Simulation summary

LAK on r²SCAN geometries run on amorphous Ga-Zn mixed oxide with a molar Ga-to-Zn ratio of 5:1, metal with the most spin at an O vacancy holding one H (charge 0; with one electron trapped on metals) (remark: not checked against measurements; a learned potential made the glass; the isotropic part lacks core polarization; such forms are almost never the stable ones; some sites may ionize in a larger cell; some sites aren't minima in HSE06) finished: average ⁶⁹Ga A_iso over 32 sites where that is Ga = 2401 MHz, lowest isotropic ⁶⁹Ga hyperfine coupling constant among 32 sites where that is Ga = 958 MHz, isotropic ⁶⁹Ga hyperfine coupling, highest of 32 sites where that is Ga = 5034 MHz, 1σ scatter of the gallium-69 isotropic hyperfine interaction over 32 sites where that metal is Ga = 1171 MHz, isotropic ⁶⁹Ga hyperfine coupling (mean over the 22 sites where it's bonded to 3 O) = 2441 MHz, isotropic ⁶⁹Ga hyperfine coupling (mean over the 6 sites where it's bonded to 3 O and 1 H) = 2184 MHz
HSE06 on r²SCAN geometries run on amorphous In-Ga mixed oxide with a molar In-to-Ga ratio of 1:5, Ga atom (neighbours O at 1.78, 1.83 and 1.90 Å; nearest metal Ga at 3.19 Å; 1.88 Å from the defect) at an O vacancy (charge +1; the missing O was bonded to 3 Ga; nearest metals Ga at 1.9 Å, Ga at 2.0 Å, Ga at 2.4 Å, Ga at 2.9 Å and In at 3.7 Å) (remark: not checked against measurements; a learned potential made the glass; this method's Ga and In couplings were 30 to 70% too small in two measured radicals; the isotropic part lacks core polarization; this form is never the stable one in HSE06) finished: isotropic average Tr(A)/3 of the ⁶⁹Ga hyperfine tensor = 604 MHz, principal value of A(⁶⁹Ga) with the smallest magnitude = 563 MHz, ⁶⁹Ga hyperfine coupling A_yy (intermediate-magnitude principal value) = 566 MHz, ⁶⁹Ga hyperfine tensor eigenvalue of greatest magnitude = 682 MHz
r²SCAN run on amorphous In-Ga mixed oxide with a molar In-to-Ga ratio of 3:1, Ga atom (neighbours O at 1.78, 1.83 and 1.87 Å; nearest metal Ga at 3.00 Å; 1.4 Å from the defect) with the most spin in its sphere at an O vacancy with one H 3.9 Å away (charge 0; as H on metal; the missing O was bonded to 1 In and 2 Ga; the metals nearest to the vacant site are Ga at 1.4 Å, In at 2.2 Å, In at 2.5 Å, In at 2.6 Å and In at 3.6 Å) (remark: not checked against measurements; a learned potential made the glass; this method's Ga and In couplings were 30 to 70% too small in two measured radicals; the isotropic part lacks core polarization; this form is never the stable one in HSE06) finished: isotropic average Tr(A)/3 of the ⁶⁹Ga hyperfine tensor = 1104 MHz, principal value of A(⁶⁹Ga) with the smallest magnitude = 1039 MHz, ⁶⁹Ga hyperfine coupling A_yy (intermediate-magnitude principal value) = 1044 MHz, ⁶⁹Ga hyperfine tensor eigenvalue of greatest magnitude = 1230 MHz
HSE06 on r²SCAN geometries run on amorphous InGaZnO4 (cooled at 270 K/ps), Ga atom (neighbours O at 1.83, 1.85, 1.86 and 1.89 Å; nearest metal In at 3.00 Å; 3.92 Å from the defect) at an O vacancy holding one H (charge 0; as H on metal; the missing O was bonded to 2 In, 1 Ga and 1 Zn; nearest metals Ga at 1.8 Å, Zn at 2.0 Å, In at 2.3 Å, In at 3.6 Å and In at 3.7 Å) (remark: not checked against measurements; a learned potential made the glass; this method's Ga and In couplings were 30 to 70% too small in two measured radicals; the isotropic part lacks core polarization; this form is never the stable one in HSE06) finished: isotropic average Tr(A)/3 of the ⁶⁹Ga hyperfine tensor = 64.7 MHz, principal value of A(⁶⁹Ga) with the smallest magnitude = 61.8 MHz, ⁶⁹Ga hyperfine coupling A_yy (intermediate-magnitude principal value) = 62.4 MHz, ⁶⁹Ga hyperfine tensor eigenvalue of greatest magnitude = 70.0 MHz
r²SCAN run on amorphous Ga2O3, Ga atom (neighbours O at 1.86, 1.86, 1.97 and 2.01 Å; nearest metal Ga at 2.66 Å; 1.8 Å from the defect) at an O vacancy with one H 3.0 Å away (charge 0; as H on metal; the missing O was bonded to 3 Ga; the metals nearest to the vacant site are Ga at 1.2 Å, Ga at 1.8 Å, Ga at 2.5 Å, Ga at 3.1 Å and Ga at 3.2 Å) (remark: not checked against measurements; a learned potential made the glass; this method's Ga and In couplings were 30 to 70% too small in two measured radicals; the isotropic part lacks core polarization; this form is never the stable one in HSE06) finished: isotropic average Tr(A)/3 of the ⁶⁹Ga hyperfine tensor = 398 MHz, principal value of A(⁶⁹Ga) with the smallest magnitude = 366 MHz, ⁶⁹Ga hyperfine coupling A_yy (intermediate-magnitude principal value) = 373 MHz, ⁶⁹Ga hyperfine tensor eigenvalue of greatest magnitude = 455 MHz
HSE06 on r²SCAN geometries run on amorphous Ga-Zn oxide (Ga:Zn = 1:5), Ga atom (neighbours O at 1.80, 1.83 and 1.89 Å; H at 1.58 Å; nearest metal Zn at 2.82 Å; 1.58 Å from the defect) at an O vacancy holding one H (charge 0; as H on metal; the missing O was bonded to 2 Ga and 1 Zn; nearest metals Ga at 1.8 Å, Ga at 1.8 Å, Zn at 1.9 Å, Zn at 3.3 Å and Zn at 3.4 Å) (remark: not checked against measurements; a learned potential made the glass; it may ionize in a larger cell; this method's Ga and In couplings were 30 to 70% too small in two measured radicals; the isotropic part lacks core polarization; this form is never the stable one in HSE06) finished: isotropic average Tr(A)/3 of the ⁶⁹Ga hyperfine tensor = 18.4 MHz, principal value of A(⁶⁹Ga) with the smallest magnitude = 9.1 MHz, ⁶⁹Ga hyperfine coupling A_yy (intermediate-magnitude principal value) = 13.0 MHz, ⁶⁹Ga hyperfine tensor eigenvalue of greatest magnitude = 33.1 MHz
r²SCAN run on amorphous Ga-Zn oxide (Ga:Zn = 1:2), Ga atom (neighbours O at 1.82, 1.82 and 1.88 Å; H at 1.58 Å; nearest metal Zn at 3.07 Å; 1.58 Å from the defect) at an O vacancy holding one H (charge 0; as H on metal; the missing O was bonded to 2 Ga and 1 Zn; nearest metals Ga at 1.7 Å, Ga at 2.0 Å, Zn at 2.1 Å, Zn at 2.5 Å and Zn at 3.4 Å) (remark: not checked against measurements; a learned potential made the glass; this method's Ga and In couplings were 30 to 70% too small in two measured radicals; the isotropic part lacks core polarization; this form is never the stable one in HSE06) finished: isotropic average Tr(A)/3 of the ⁶⁹Ga hyperfine tensor = 294 MHz, principal value of A(⁶⁹Ga) with the smallest magnitude = 279 MHz, ⁶⁹Ga hyperfine coupling A_yy (intermediate-magnitude principal value) = 280 MHz, ⁶⁹Ga hyperfine tensor eigenvalue of greatest magnitude = 325 MHz